DFT results

Hf4AlN3 (P63/mmc) / PET-MAD-S 1.6 (machine-learned potential) / elastic stiffness c44 150.9 GPa
MnFe3N (P4/mmm) / MACE-MPA-0 (machine-learned potential) / elastic stiffness c44 99.94 GPa
TiCrC2 (P4/mmm) / MACE-MPA-0 (machine-learned potential) (remark: not the ground state) / elastic stiffness c44 138.0 GPa / Poisson's ratio (Voigt–Reuss–Hill average) 0.253 / polycrystalline longitudinal sound velocity 9.174 km/s / polycrystalline shear wave velocity 5.277 km/s / Debye temperature derived from elastic moduli 833.3 K
hexagonal Y4As2Se3 (P-6m2) / DFT-r2SCAN / elastic stiffness c44 17.77 GPa / Poisson's ratio (Voigt–Reuss–Hill average) 0.318 / polycrystalline longitudinal sound velocity 4.351 km/s / polycrystalline shear wave velocity 2.247 km/s / Debye temperature derived from elastic moduli 247.5 K
Ru2Ir2Cu3Al7 (P4mm) / PET-OMAD-S (machine-learned potential) / elastic stiffness c44 102.2 GPa
rhombohedral Ge3C (R3m) / GFN1-xTB (tight binding) / elastic stiffness c44 37.94 GPa / Poisson's ratio (Voigt–Reuss–Hill average) 0.360 / hardness (Vickers, empirical estimate) 4.355 GPa / polycrystalline longitudinal sound velocity 5.069 km/s / polycrystalline shear wave velocity 2.371 km/s / Debye temperature derived from elastic moduli 299.9 K
rhombohedral Cd2SnGeO6 (R3) / MACE-MPA-0 (machine-learned potential) / elastic stiffness c44 70.17 GPa / Poisson's ratio (Voigt–Reuss–Hill average) 0.290 / polycrystalline longitudinal sound velocity 5.904 km/s / polycrystalline shear wave velocity 3.210 km/s / Debye temperature derived from elastic moduli 468.8 K
trigonal Zn3SSeTe (P3m1) / Stillinger-Weber (force field) / elastic stiffness c44 29.73 GPa / Poisson's ratio (Voigt–Reuss–Hill average) 0.323 / polycrystalline longitudinal sound velocity 5.272 km/s / polycrystalline shear wave velocity 2.693 km/s / Debye temperature derived from elastic moduli 311.9 K